DFT results

[DFT-LDA] ScPt3Al2 (P63/mmc), (10-10) surface, 7.4 Å film: calculated electronic band gap = 0.00 eV
[r2SCAN meta-GGA] (100) Fe1 Pt2 V1 surface (Pmmn), 4.3 Å thick layer (remark: doubtful): calculated electronic band gap = 0.00 eV
[HSE06 hybrid DFT] ordered PbMg0.5Cd0.5SnSe3 (C2): calculated electronic band gap = 0.67 eV
[r2SCAN meta-GGA] (001) Ca1 H4 Pt1 surface (Immm), 10.2 Å thick layer: calculated electronic band gap = 1.91 eV